Simulation summary

reaction of Si(CH3)(NH2)2–NHSiH3 (model compound for SiCN) with H3PO4 and the H3O⁺ ion that cleaves the Si–N linkage in water, associative mechanism, 3 additional explicit waters, preformed etchant complex at 1 mol/L by ωB97M-V/C-PCM//B3LYP-D4 (remark: this method missed its lab check) => free energy of the pre-reaction complex with respect to the isolated reactants at 25 °C -32.7 kJ/mol, ΔG‡(TS1) vs. separated reactants (Si–O formation, 25 °C) -20.9 kJ/mol, ΔG(INT1, adduct) at 25 °C relative to separated reactants -90.1 kJ/mol, ΔG of TS2 vs. separated reactants (H transfer, 25 °C) -25.3 kJ/mol, Gibbs free energy of the second intermediate (adduct) relative to the separated reactants at 25 °C -54.2 kJ/mol, TS3 free energy vs. free reactants (Si-N bond rupture, 25 °C) -40.0 kJ/mol
rearranged form of amorphous Al2O3 with F, one impact of a neutral 35 eV Ar atom, incident along the normal, aimed at a point 0.1 Å from the middle of the widest gap between the top atoms, on a line that passes 0.39 Å from Al 1.4 Å below the top and 1.55 Å from O 0.9 Å below the top, slab at 0 K, depths below the host's highest atom, negative above it by r2SCAN molecular dynamics (remark: one trajectory, not a mean; a learned potential made the glass) => shortest projectile–atom distance in the 64.6 fs snapshot 2.73 Å, shortest projectile–atom distance in the 107 fs snapshot 2.95 Å, shortest projectile–atom distance in the 147.3 fs snapshot 2.78 Å, shortest projectile–atom distance in the 168.3 fs snapshot 2.74 Å, shortest projectile–atom distance in the 207.4 fs snapshot 3.36 Å
MFM capacitor at V = 0 (film: Pca21 HfO2 (001), both electrodes: W (110)), 8 cation planes thick, bcc W strained to fit the film, abrupt single-domain model, polarization counted from cubic fluorite, with 1/2 N added for each outermost cation at its top interface, polarized away from the top interface, at the interface that the polarization points away from by r2SCAN+rVV10 (remark: not checked against measurements) => area-normalised count of contacts from film hafnium to electrode tungsten 26.7 per nm², d_min(Hf_film–W_electrode) 2.98 Å, average contact length d_avg from hafnium in the film to tungsten in the electrode 3.54 Å
SnO2(110) (rutile, fluorinated, F coverage 9.3 nm⁻²), reaction Sn* + 4 F* + H(Me2amd)(g) → Sn vacancy + SnF3(Me2amd)(g) + HF(g) (Me2amd = N,N'-dimethylacetamidinate) at a top Sn atom (originally bonded to 5 O and 1 F), 1.29 nm^2 surface supercell by r2SCAN+rVV10 (remark: this method missed its lab check on which materials etch; sensitive to the slab's thickness) => total reaction energy per atom removed 5.29 eV
3 H added to a Si vacancy near the interface of a-SiO2 deposited on a-InGaZnO4, 1.8 Å into the a-SiO2 from interface 1 by HISS (remark: one site in one model; a metastable level in HSE06; includes a wider rearrangement of the stack; an unsure charge correction; the same calculation in HSE06 missed its lab check) => 0/-1 trap level above the valence band edge of amorphous InGaZnO4 2.00 eV
bare InP(110), surface In atom (bonded to 3 P, and to In of the adsorbate; level with the adsorbate-free surface's top heavy atom) beside reacted InMe3 (split into C2H6In (on In and P) and CH3 (on P)), coverage 0.68 per nm² by PBEsol ΔSCF on r2SCAN+rVV10 geometries (remark: its lab check passed, but had no case like this; its calibration, in a metal, may not carry over; other products may be lower) => EB(In 3d5/2) (adsorbate-free surface E_vac = 0, calibrated to one experimental line) 448.64 eV
wurtzite GaN, Ca substitutional on Ga adjacent to a Fe substitutional on Ga, defect charge 0, total spin 2, approximate point group Cs by HSE06 => integrated spin density summed over all Ca sites -0.01 electrons, integrated spin density summed over all Fe sites 3.69 electrons, integrated spin density summed over all Ga sites 0.12 electrons, integrated spin density summed over all N sites 0.19 electrons
substitutional Ni at the Mo site 1.2 Å below the Si-terminated (10-11) surface of hexagonal MoSi2 by RPBE on rescaled rev-vdW-DF2 geometries (remark: the same calculation in rev-vdW-DF2 missed its lab check on pure metals) => formation energy of substitutional Ni with respect to elemental solid Mo and ferromagnetic bulk Ni 0.85 eV, E_seg (vs. equivalent site 4.6 Å deep, negative when this site is preferred) -0.73 eV